Simulation summary

- TiV2Si6 (C222), neutral V vacancy, 36-atom cell, from the pure elements: GGA-PBEsol formation energy E_f 3.74 eV
- BaPbOsO₆ (P312, no. 149), neutral Baᵢ defect, 27-atom simulation cell, with respect to the elemental phases: LAK (remark: doubtful: it includes the strain energy of another functional's geometry) formation energy E_f -4.76 eV